Computed values

Crystal, Symmetry, Method, Density of states at the Fermi level [per eV per atom]
Ca2CuAu3Sn4, P-4m2, r²SCAN, 0.35
Y5SeS5, C2/m, r²SCAN, 0.30